Calculated properties

| Crystal | System | Functional | Remark | Result |
|---|---|---|---|---|
| O vacancy near the interface of a SiO₂ layer on the polar faces of Al₀.₂₅Ga₀.₇₅N | a-SiO₂, 5.6 Å from interface 1 on metal-polar Al₀.₂₅Ga₀.₇₅N(0001), site with 2 Si neighbours | HISS | one site in one model; not converged with the cell's size; the same calculation in HSE06 missed its lab check | (+2/+1) charge transition level above the VBM of Al₀.₂₅Ga₀.₇₅N 3.38 eV; (+1/0) charge transition level above the VBM of Al₀.₂₅Ga₀.₇₅N 3.34 eV |
| substitutional Ge on the site of a threefold Al with three N neighbours, near an interface of Si₃N₄ on polar Al₀.₂₅Ga₀.₇₅N | site in Al₀.₂₅Ga₀.₇₅N, distance to interface 1 = 0.7 Å, Al₀.₂₅Ga₀.₇₅N(0001) metal face next to Si₃N₄ | TASK | one site in one model; one charge is only metastable; the same calculation in HSE06 missed its lab check | (0/-1) charge transition level above the VBM of Al₀.₂₅Ga₀.₇₅N 4.16 eV; (-1/-2) charge transition level above the VBM of Al₀.₂₅Ga₀.₇₅N 4.31 eV |